SrNiSi2, (11-20) film, about 10 Å thick (on the ordered crystal's own axes), with Pd for the outermost Ni; HSEsol (remark: doubtful); D(E) averaged from about 0.2 eV below to about 0.2 eV above E_F: 0.263 states/eV per atom
Ta₂Co₂Al (P4/mbm); LDA; D(E) averaged from about 0.2 eV below to about 0.2 eV above E_F: 0.616 states/eV per atom
ZrIrSi, (100) slab, with a thickness of about 13 Å; HSE06; D(E) averaged from about 0.2 eV below to about 0.2 eV above E_F: 0.491 states/eV per atom
Rh₃Ga, (111) slab, with a thickness of about 13 Å; HSE06; D(E) averaged from about 0.2 eV below to about 0.2 eV above E_F: 0.647 states/eV per atom
LaY4Au5 (P4/mmm), (110) surface, 7.5 Å film; HISS; D(E) averaged from about 0.2 eV below to about 0.2 eV above E_F: 0.624 states/eV per atom
MgAuIn, (110) slab, with a thickness of about 9 Å; optB88-vdW; D(E) averaged from about 0.2 eV below to about 0.2 eV above E_F: 0.395 states/eV per atom
CaNi₄Ge₆ (I4̄2m), (001) slab, slab thickness = 8.7 Å; HSE06; D(E) averaged from about 0.2 eV below to about 0.2 eV above E_F: 0.287 states/eV per atom
MgNi₆Ge₆ (P6/mmm), (101̄1) slab, slab thickness = 11.4 Å; r2SCAN+rVV10; D(E) averaged from about 0.2 eV below to about 0.2 eV above E_F: 0.458 states/eV per atom
Co₂ZnGe (P4/mmm), (110) slab, slab thickness = 8.0 Å; HSE06; D(E) averaged from about 0.2 eV below to about 0.2 eV above E_F: 0.408 states/eV per atom
Ti₂Co₂In (P4/mbm), (101) slab, slab thickness = 10.7 Å; r2SCAN+rVV10; D(E) averaged from about 0.2 eV below to about 0.2 eV above E_F: 0.789 states/eV per atom
Sc2Te, (100) film, about 8 Å thick; vdW-DF3-opt1; D(E) averaged from about 0.2 eV below to about 0.2 eV above E_F: 1.351 states/eV per atom
NbMoS4 (Pmmn), sheet, 2 layers; MS-PBEl; D(E) averaged from about 0.2 eV below to about 0.2 eV above E_F: 0.436 states/eV per atom
Mg₂ZrRh (I4/mmm), (100) slab, slab thickness = 4.3 Å; HISS; D(E) averaged from about 0.2 eV below to about 0.2 eV above E_F: 0.612 states/eV per atom
TiFe₂Al₅ (I4/mmm), (100) slab, slab thickness = 7.8 Å; PBEsol; D(E) averaged from about 0.2 eV below to about 0.2 eV above E_F: 0.900 states/eV per atom; electron spin polarization in an energy window around E_F: -32.46 %; maximum atom-resolved spin moment: 2.239 μB
BaAg2BSe4 (I-42m), (100) surface, 10.2 Å film; HSE06; D(E) averaged from about 0.2 eV below to about 0.2 eV above E_F: 0.289 states/eV per atom
ZrAgAl, (100) slab, approx. thickness 11 Å, Zn instead of the outermost Ag; HSE06; D(E) averaged from about 0.2 eV below to about 0.2 eV above E_F: 0.361 states/eV per atom
CaAg₃In (I4mm), (100) slab, slab thickness = 6.2 Å; HSE06; D(E) averaged from about 0.2 eV below to about 0.2 eV above E_F: 0.470 states/eV per atom
TiPdCuIn (F4̄3m), (110) slab, slab thickness = 6.7 Å; PBEsol; D(E) averaged from about 0.2 eV below to about 0.2 eV above E_F: 0.962 states/eV per atom
MnCoB2 (Pmc21), (010) surface, 7.9 Å film; r²SCAN; D(E) averaged from about 0.2 eV below to about 0.2 eV above E_F: 0.249 states/eV per atom; electron spin polarization in an energy window around E_F: 24.27 %; maximum atom-resolved spin moment: 3.634 μB
CaCuSn (P4/nmm), (100) slab, slab thickness = 11.1 Å; r²SCAN; D(E) averaged from about 0.2 eV below to about 0.2 eV above E_F: 0.344 states/eV per atom
RhPt₄Al₅ (P4/m), (101) slab, slab thickness = 11.3 Å; HSE06; D(E) averaged from about 0.2 eV below to about 0.2 eV above E_F: 0.271 states/eV per atom
Zr₄PtZn (C2/m), (100) slab, slab thickness = 16.3 Å; r²SCAN; D(E) averaged from about 0.2 eV below to about 0.2 eV above E_F: 1.006 states/eV per atom
Hf₂Sn₃Se₁₀ (C2/m), free-standing 2D crystal, layer count 1; SG4; D(E) averaged from about 0.2 eV below to about 0.2 eV above E_F: 0.237 states/eV per atom
ZrCuGeAs (P4/nmm), (100) slab, slab thickness = 7.4 Å; PBEsol; D(E) averaged from about 0.2 eV below to about 0.2 eV above E_F: 0.562 states/eV per atom